Simulation summary

r²SCAN with HSE06 band edges run on thortveitite-type Ge2O7Sc2 in C2/m, monoclinic, substitutional Fe on the Sc site (FeSc) (remark: further charges may be stable; The perfect crystal gains by a distortion that a defect or a carrier set off in another calculation, so it is probably unstable at 0 K, and these numbers are for the undistorted form) finished: (+3/+2) defect level above the top of the valence band = 0.58 eV, (+3/+2) defect level below the bottom of the conduction band = 5.75 eV, (+2/+1) defect level above the top of the valence band = 1.20 eV, (+2/+1) defect level below the bottom of the conduction band = 5.14 eV, (+1/0) defect level above the top of the valence band = 1.43 eV, (+1/0) defect level below the bottom of the conduction band = 4.91 eV
r2SCAN meta-GGA run on Co2HfGa in Fm-3m, (111) surface, ending in half a plane of Co over Hf finished: vacuum work function = 3.65 eV
HSE06 hybrid DFT run on BeGeP2 in I-42d, (110) surface, ending in P over BeGe, from the bulk band edges finished: electron affinity (EA) = 4.19 eV
r²SCAN with HSE06 band edges run on Al2GeO6Sr in C2/c, monoclinic, substitutional Li on the Sr site (LiSr), at the allowed chemical potentials that minimize its formation energy (remark: further charges may be stable) finished: defect formation energy E^f for a mid-gap Fermi level = 1.37 eV